First-principles data

1. Si3Ge2Sn(11-20) surface in P3m1, 4.0 Å film with H-terminated surfaces: DFT (PBEsol) E_vac − E_CBM 3.0 eV
2. rock-salt RbBr(110) surface in Fm-3m, 19.4 Å thick layer: DFT (PBEsol) E_vac − E_CBM 1.7 eV
3. ordered Hf0.5Zr0.5O2, slab model of the (010) surface, approximately 7 Å in thickness, {100}-oriented in the parent tetragonal frame, selenium in place of the outermost oxygen: DFT (PBEsol) E_vac − E_CBM 4.3 eV
4. TiSiC2(11-20) surface in R3m, 4.8 Å thick layer: DFT (PBE) E_vac − E_CBM 3.8 eV
5. ZrO2, slab model of the (001) surface, film thickness ~8 Å: HSE06 hybrid DFT E_vac − E_CBM 2.6 eV
6. BiSbS3 in R3m, free-standing 2D crystal, 1-layer slab: HSE06@PBE (remark: doubtful) E_vac − E_CBM 5.0 eV
7. wurtzite BP(10-10) surface in P6_3mc, 5.5 Å thick layer: DFT (PBE) E_vac − E_CBM 4.5 eV
8. Mg2PBr in R3m, (11-20) surface, 16.9 Å film: HSE06@PBE E_vac − E_CBM 4.0 eV